Simulation summary

Within r2SCAN+rVV10, rhombohedral Ba2IrGa [R3m, no. 160] is found to have a D(EF) with spin-orbit interaction of 0.89 per eV per atom.

Within r2SCAN, monoclinic Y8PtAu2 [C2/m, no. 12] is found to have a D(EF) with spin-orbit interaction of 0.63 per eV per atom.

Within r2SCAN, monoclinic Ca2BiIrO6 [P21/c, no. 14] is found to have a D(EF) with spin-orbit interaction of 0.21 per eV per atom.

Within r2SCAN+rVV10, tetragonal Ga2BiSb [I-42d, no. 122] is found to have a D(EF) with spin-orbit interaction of 0.016 per eV per atom.

hexagonal SrBi [P63/mmc, no. 194] was studied in r2SCAN+rVV10, where its D(EF) with spin-orbit interaction equals 0.37 per eV per atom.

monoclinic KAg2IrF8 [P2/m, no. 10] was studied in r2SCAN, where its D(EF) with spin-orbit interaction equals 0.16 per eV per atom.

Within r2SCAN, rhombohedral Bi2ZnRhO6 [R3, no. 146] is found to have a D(EF) with spin-orbit interaction of 0.29 per eV per atom.

monoclinic La4Bi3N2 [C2/m, no. 12] was studied in r2SCAN+rVV10, where its D(EF) with spin-orbit interaction equals 0.42 per eV per atom.

Within r2SCAN+rVV10, Sr3AgBi3 [C2/m] is found to have a D(EF) with spin-orbit interaction of 0.19 per eV per atom.

Within r2SCAN+rVV10, BaInPbH [P3m1] is found to have a D(EF) with spin-orbit interaction of 0.004 per eV per atom.

Within r2SCAN+rVV10, tetragonal CeSb (cerium monoantimonide) [P4/mmm, no. 123] is found to have a D(EF) with spin-orbit interaction of 0.71 per eV per atom.

cubic Sr2TiIrO6 [Fm-3m, no. 225] was studied in r2SCAN, where its D(EF) with spin-orbit interaction equals 0.32 per eV per atom.

Within r2SCAN, V6Ru5Pt [Immm] is found to have a D(EF) with spin-orbit interaction of 0.98 per eV per atom and an atomisation energy per atom including spin-orbit effects of 5.59 eV/atom.

Within r2SCAN, monoclinic La4IrAg2 [C2/m, no. 12] is found to have a D(EF) with spin-orbit interaction of 0.89 per eV per atom.

monoclinic Sr6RuIr2O12 [C2/m, no. 12] was studied in r2SCAN, where its D(EF) with spin-orbit interaction equals 0.21 per eV per atom.

Within r2SCAN+U, monoclinic MnRhSbO6 [C2/c, no. 15] is found to have a D(EF) with spin-orbit interaction of 0.33 per eV per atom.

Within r2SCAN, tetragonal Zr5Au3 [P4/mmm, no. 123] is found to have a D(EF) with spin-orbit interaction of 0.63 per eV per atom.

Within r2SCAN, monoclinic Ag3Pd3IrO8 [C2/m, no. 12] is found to have a D(EF) with spin-orbit interaction of 0.19 per eV per atom.

Within r2SCAN+rVV10, monoclinic AcBiAs2 [Pm, no. 6] is found to have a D(EF) with spin-orbit interaction of 0.02 per eV per atom.

Within r2SCAN+rVV10, rhombohedral Cs12PaO7 [R-3, no. 148] is found to have a D(EF) with spin-orbit interaction of 0.18 per eV per atom.

Within r2SCAN, monoclinic CaAg2IrF8 [P2/m, no. 10] is found to have a D(EF) with spin-orbit interaction of 0.19 per eV per atom.

Within r2SCAN, monoclinic Rb3Na2IrO6 [C2/m, no. 12] is found to have a D(EF) with spin-orbit interaction of 0.28 per eV per atom.

Within r2SCAN, trigonal PbAlIrO6 [P-31c, no. 163] is found to have a D(EF) with spin-orbit interaction of 0.09 per eV per atom.

triclinic Cu2AuF8 [P-1, no. 2] was studied in r2SCAN+U+rVV10, where its D(EF) with spin-orbit interaction equals 0.67 per eV per atom.